DFT results

pentatungsten trisilicide (W5Si3) [No. 140], off-center substitutional O at the Si site, Wyckoff position 4a of Si; LAK + defect scattering theory (remark: not checked against measurements; spin-orbit coupling would change it); orientationally averaged specific residual resistivity (dilute limit): 42.0 μΩ cm per at.%
arsenic triselenide (As2Se3) [No. 12], Si_Se, Wyckoff position 4i, 3-fold coordinated by As, average bond length 2.64 Å; HSE06 (remark: a further charge may be stable; this method missed its lab check); most positive thermodynamically stable charge state: 0.00 e; lowest stable defect charge state: -2 e
cubic indium oxide, N_O–V_In complex, charge +4, C1 symmetry, local vibrational mode: the 3rd highest of 6 found about its light atoms, mainly a stretch of O-N; r2SCAN (remark: its lab check passed, but had no case like this; further local modes may be missing); harmonic frequency: 1042 cm⁻¹; harmonic wavenumber after ¹⁴N → ¹⁵N isotopic substitution at the defect N atom: 1037 cm⁻¹
isolated H⁰–C⁰ atom pair, lowest potential curve found, separated-atom asymptote set to zero; scalar-relativistic CCSD(T) (remark: not checked against measurements); potential energy of interaction with the atoms 0.05 Å apart: 1333.8 eV; potential energy of interaction with the atoms 0.07 Å apart: 867.5 eV; potential energy of interaction with the atoms 0.1 Å apart: 535.5 eV; potential energy of interaction with the atoms 0.125 Å apart: 390.3 eV; potential energy of interaction with the atoms 0.15 Å apart: 298.6 eV; potential energy of interaction with the atoms 0.2 Å apart: 190.4 eV
loss of one H atom from adsorbed CH2OH to the Ru(0001) surface, leaving CHOH* and H*, at an oxygen precoverage of 3.9 atoms per nm², cell cross-section 1.02 nm^2; harmonic transition-state theory on RPBE//rev-vdW-DF2; lg(k_fwd/s⁻¹) at 200 °C: 9.2; lg(k_fwd/s⁻¹) at 300 °C: 9.9; lg(k_fwd/s⁻¹) at 400 °C: 10.3; log10 of the site-normalized backward rate constant in s⁻¹ at unit coverages, 300 °C: 7.9
bare C54-phase TiSi2(001), Cl atom (bonded to Ti of the surface) of reacted SiCl4 (split into Cl3Si (on Si and Ti) and Cl (on Ti)), adsorption density 0.64 nm⁻²; r²SCAN on r²SCAN+rVV10 geometries (remark: the thin slab distorts; the surface is metastable, as it has a lower form; other products may be lower); Bader charge on Cl in the ground state: -0.64 e; final-state partial charge on Cl from Bader analysis, including the charge of the core hole: -0.01 e; number of electrons gained by the adsorbate on core-hole formation from Bader analysis, which overestimates the charge transfer: 0.42
Al-doped rutile TiO2 with 2 Al replacing Ti and 1 O vacancy per 16 formula units, most stable configuration found, (001)-oriented film, +1% in-plane biaxial strain, Cm symmetry, axes of the ideal rutile cell, a ≤ b, monodomain, fixed strain, 0 K; PBEsol (remark: the same calculation in r2SCAN+rVV10 missed its lab check; the rutile cell can't hold a distortion that may lower it; functionals disagree on whether it's polar; seems to include a switch that may be irreversible; the cell is polar, so this may be a frozen ferroelectric's response; undoped rutile TiO2 comes out much too soft); large-signal out-of-plane permittivity over ±1 MV/cm: 283; electric-field-induced polarisation at 1 MV/cm along the stiffer of the two film-normal directions: 9.54 μC cm⁻²; out-of-plane energy storage density at 1 MV/cm (stiffer polarity): 4.23 J/cm³
aqueous conversion of [Sb(C3H2O4)(OH)2(H2O)]⁻ (seesaw, singlet, ligand bound by 1 carboxyl O) to [Sb(C3H2O4)(OH)2]⁻ (seesaw, singlet, ligand bound by 2 carboxyl O), balanced by liquid water; ligand, in any protonation state: malonate; r²SCAN-D4/SMD//B3LYP-D4 with no outer waters (remark: not checked against measurements); standard Gibbs free energy change at 25 °C: -8.7 kJ/mol
gaseous Mo(CO), name: carbonylmolybdenum; ωB97X-D3(BJ); charge on the Mo atom from Hirshfeld population analysis (HPA): 0.24 e; CO ligand charge (Hirshfeld): -0.24 e; Mo Hirshfeld spin population: 3.95; Hirshfeld N_α − N_β for the carbonyl ligand: 0.05
gaseous AsHMe2; PBE0-D3(BJ); As-L bond length (L bound through H): 1.523 angstrom; As-L bond length (L bound through C): 1.967 angstrom; intrinsic atomic orbital partial charge on the central arsenic: 0.38 e; QTAIM charge on the central As: 0.86 e
amorphous oxide of In and Ga in the atomic ratio 1:5, O atom (bonded to 2 In and 1 Ga at 1.91 to 2.19 Å), melt-quench model no. 1, without defects; HSE06 on r²SCAN geometries (remark: such values missed their lab check; a learned potential made the glass; the sign means little, as η is near 1); ¹⁷O C_Q: -3.97 MHz
gas-phase dissociation Si(OMe)3(OEt) → Si(OMe)3 + OEt; ωB97M-V//ωB97X-D3(BJ) (remark: not checked against measurements; a structure keeps a stray imaginary mode); energy required to break the bond at T = 0 K: 5.34 eV
ruthenium aluminide (RuAl) [No. 221], freestanding [110]-oriented nanowire, 0.98 nm in diameter,, 24-atom Al12Ru12 repeat unit; RPBE on rescaled r²SCAN geometries; largest local magnetic moment on any atom: 0.79 μB; algebraically smallest magnetic moment on any atom (largest moment defined as positive): -0.01 μB; net magnetic moment per 24-atom cell (sum of atomic moments): 4.72 μB
isolated Li⁰–Ba⁰ atom pair, lowest potential curve found, separated-atom asymptote set to zero; scalar-relativistic Hartree-Fock (remark: not checked against measurements); potential energy of interaction with the atoms 0.35 Å apart: 976.3 eV; potential energy of interaction with the atoms 0.4 Å apart: 711.7 eV; potential energy of interaction with the atoms 0.45 Å apart: 535.5 eV; potential energy of interaction with the atoms 0.5 Å apart: 411.2 eV; potential energy of interaction with the atoms 0.6 Å apart: 249.7 eV; potential energy of interaction with the atoms 0.7 Å apart: 156.6 eV
free-standing defect-free graphene with one Ru adatom, at 2% biaxial tensile strain; RPBE on r²SCAN+rVV10 geometries (remark: not checked against measurements; the saddle is unconfirmed; assumes that the spin changes freely); barrier to cross the sheet from its landing position: 7.15 eV
the gas-phase dissociative electron attachment e⁻ + NOI → NI + O⁻; ωB97M-V//ωB97X-D3(BJ) (remark: not checked against measurements); 0 K thermochemical threshold energy: 3.96 eV